Formula	Symmetry	Case	Theory	Remark	Result
lithium calcium selenide (Li₂CaSe₂)	#164	-	TASK	-	hole mass (harmonic mean over directions) 0.629 m_e
hexagonal Li3P	P63/mmc	at 3 GPa	GW (G₀W₀@PBEsol)	-	calculated band gap 1.4 eV
Ti₃FeAl₄ intermetallic	#123	lattice parameters set to Mn₃FeAl₄ values	LDA (VWN)	-	calculated band gap 0.0 eV
InGa2AlAs4	Pmm2	+2.4% biaxial strain in the (100) plane	r2SCAN+D3(BJ)-ATM	-	energy relative to the unstrained cell 12.67 meV/atom; mean in-plane stress, positive in tension 3.447 GPa
Ba₂TlSbO₆	#87	under 4 GPa	PET-OMAD-S (machine-learned potential)	without LO-TO splitting	highest zone-center phonon 699 cm-1
SnC₃Si₆	#8	-	PBEsol	-	formation energy 0.3 eV/atom
Cd2MgSTe2	Imm2	-	PET-MAD-S 1.6 (machine-learned potential)	-	mean lattice thermal conductivity at 300 K 4.354 W/(m K); mean lattice thermal conductivity at 300 K with a single isotope of each element 4.445 W/(m K)
InAl₂P₂N	#119	-	r2SCAN	-	volume 18 Å³/atom
aluminum gallium arsenide (Al₃Ga₂As₅)	#160	-	r2SCAN	-	bulk modulus 75 GPa
AgTl2AlF6	Fm-3m	-	HSE06	-	volume 16 Å³/atom
hafnium gallium nitride (Hf₂GaN)	#194	uniaxial strain ε = +0.5% along [11̄00]	r2SCAN	-	mean transverse strain -0.119 %
CuPS	Pnma	-	AM05	-	density of states within about 0.4 eV of the Fermi level 0.111 states/eV per atom